Simulation summary

crystal	space group	theory	result
Na₅Li₂P₅O₁₆	C2/c, No. 15	r2SCAN+rVV10	magnetization M 0.00 μB/atom
AgNbCl6	R-3	r2SCAN+rVV10	ΔEf -1.35 eV per atom